{"formula": "ordered NaBr0.2I0.8", "sg": "I4/mmm", "xc": "optPBE-vdW", "CBM effective mass [m_e]": 0.29}
{"formula": "ordered AlAs0.25P0.25Sb0.5", "sg": "C2", "xc": "rSCAN", "CBM effective mass [m_e]": 0.32}
{"formula": "GaBN2", "sg": "Amm2", "xc": "vdW-DF3-opt2", "CBM effective mass [m_e]": 0.55}
{"formula": "AlGa4N3As2", "sg": "P1", "xc": "PBEsol", "CBM effective mass [m_e]": 0.09}
{"formula": "SbAt3", "sg": "R-3", "case": "two-dimensional crystal, 3 ML", "xc": "optB88-vdW", "CBM effective mass [m_e]": 0.26}
{"formula": "CoAsO4", "sg": "C2/m", "xc": "LDA", "CBM effective mass [m_e]": 1.05}
{"formula": "LiCu2TaS4", "sg": "P-42m", "xc": "HSE06", "CBM effective mass [m_e]": 1.04}
{"formula": "Ag2ZnSiS4", "sg": "Pmn21", "xc": "optB88-vdW", "CBM effective mass [m_e]": 0.20}
{"formula": "BiInTeS2", "sg": "Pm", "xc": "LDA", "remark": "doubtful", "CBM effective mass [m_e]": 0.28}
{"formula": "CsRbMgFeH6", "sg": "P3m1", "xc": "SG4", "remark": "doubtful", "CBM effective mass [m_e]": 2.21}
{"formula": "ordered MgGeP0.5Sb0.5As", "sg": "C2", "xc": "r²SCAN", "CBM effective mass [m_e]": 0.13}
{"formula": "Sr2HfTe4", "sg": "Pbam", "xc": "LDA", "CBM effective mass [m_e]": 0.39}
{"formula": "ordered In0.25Al0.75P0.75Sb0.25", "sg": "Pm", "xc": "r²SCAN", "CBM effective mass [m_e]": 0.31}
{"formula": "MgNiO3", "sg": "R-3", "xc": "rVV10", "remark": "doubtful", "CBM effective mass [m_e]": 4.69}
{"formula": "Ag3TeSeS2F", "sg": "Cm", "xc": "LDA", "remark": "doubtful", "CBM effective mass [m_e]": 0.40}
{"formula": "ordered ZrAuAl0.75Ga0.25", "sg": "P-43m", "xc": "r²SCAN+D3(BJ)-ATM", "CBM effective mass [m_e]": 0.42}
{"formula": "BiAs7Se12", "sg": "Pm", "xc": "LDA", "CBM effective mass [m_e]": 0.24}
{"formula": "Zr4I4BrCl3", "sg": "P1", "xc": "r²SCAN+D3(BJ)-ATM", "remark": "doubtful", "CBM effective mass [m_e]": 0.90}
{"formula": "In2Ga4Te5Se", "sg": "Cm", "xc": "LDA", "CBM effective mass [m_e]": 0.16}
{"formula": "Bi2SeO6", "sg": "Ccce", "xc": "HISS+SOC", "CBM effective mass [m_e]": 0.60}
{"formula": "ordered In0.25Al0.5Ga0.25As0.5Sb0.5", "sg": "Cm", "xc": "PBEsol+D3(BJ)", "CBM effective mass [m_e]": 0.06}
{"formula": "K2SbBr5", "sg": "C2", "xc": "HSE06", "CBM effective mass [m_e]": 0.39}
{"formula": "Ca8BiSbTe4Br2", "sg": "C222", "xc": "BLYP+D3(BJ)", "CBM effective mass [m_e]": 0.36}
{"formula": "InAsO4", "sg": "I41/amd", "xc": "r²SCAN", "CBM effective mass [m_e]": 0.25}
{"formula": "ordered RbMg0.5Zn0.5AuTe2", "sg": "C222", "xc": "BLYP+D3(BJ)", "CBM effective mass [m_e]": 0.23}
{"formula": "SnSSe", "sg": "C2/c", "case": "two-dimensional crystal, 3 ML", "xc": "HISS", "remark": "doubtful", "CBM effective mass [m_e]": 0.33}
{"formula": "Cs2K2TeSe", "sg": "Imma", "xc": "r²SCAN", "CBM effective mass [m_e]": 0.29}
{"formula": "Al6B2N2AsP5", "sg": "P1", "xc": "r²SCAN", "CBM effective mass [m_e]": 0.24}
{"formula": "CaTlBr3", "sg": "P21/m", "case": "two-dimensional crystal, 2 ML", "xc": "r²SCAN", "remark": "doubtful", "CBM effective mass [m_e]": 0.89}
{"formula": "ordered MoS0.5Te0.75Se0.75", "sg": "Pm", "xc": "r²SCAN+rVV10", "CBM effective mass [m_e]": 0.64}
{"formula": "ordered Cs0.5Rb0.5BrF", "sg": "I4mm", "xc": "PBEsol", "CBM effective mass [m_e]": 1.13}
{"formula": "Na4LiSbO5", "sg": "Cm", "xc": "r²SCAN", "CBM effective mass [m_e]": 0.40}